{"formula": "freestanding (001)-oriented HfO2 thin film 6 cation layers thick, cut from the ferroelectric orthorhombic Pca2_1 phase", "case": "polar axis c, 1×2 cell, with 2 × (OH⁻ added on the positive face and H⁺ added on the negative face), doped with 1 Ta for Hf and 1 N for O per 52 Å² cell, dopants in the middle layers", "xc": "PBEsol on r²SCAN+rVV10 geometries", "remark": "not checked against measurements", "solution energy (taking up monoclinic TaON and giving off monoclinic HfO2) [eV per Ta]": 0.518}